Simulation summary

1. B in Si(001) at +3% strain under Sb at Δμ = −0.31 eV: VASP (PBE) clearing potential -0.995 eV, distance to a phase boundary 0.58 eV, segregation energy 0.160 eV